First-principles data

transition-state theory on rev-vdW-DF2//r2SCAN+rVV10 predicts that the reaction SiCl4(g) → SiCl3* + Cl* (dissociative adsorption) at two neighbouring atoms of a step's edge (bare Si and bare Si) on otherwise H-terminated Si(001)-(2×1) with nonrebonded SB steps (4.73 nm² simulation cell) (remark: r2SCAN+rVV10 missed its lab check on barriers; a spin crossing wasn't calculated) has a log10 of the rate constant in s⁻¹ from the adsorbed state at 800 °C of 9.4 and a log10 of the rate constant in s⁻¹ from the adsorbed state at 1000 °C of 9.9.